First-principles data

aluminum nitride AlN, Be_Al–V_N complex, spin-1/2 center with charge -1, near-Cs symmetry / PBEsol on HSE06 geometries / integrated spin density summed over all Al sites: 0.70 electrons / integrated spin density summed over all Be sites: 0.01 electrons / integrated spin density summed over all N sites: 0.29 electrons